First-principles data

| compound | space group | functional | result |
|---|---|---|---|
| Na2CdTe2 | Ibam | r2SCAN+rVV10 | volume 30.7 Å3/atom |
| niobium oxide dibromide | P-1 | r2SCAN+D4 | volume 23.3 Å3/atom |
| CsTlO2 | R-3m | PBEsol | electron-phonon coupling strength with 0.1 extra electrons per atom 1.11; ω_log at an electron doping of 0.1 e/atom 13.8 meV; anisotropic T_c at a doping of 0.1 electrons per atom 13.7 K; T_c at 0.1 e/atom electron doping 13.5 K |
| SrRhIO6 | P312 | r2SCAN, of the electrons alone | optical birefringence 0.495; refractive index 2.097 |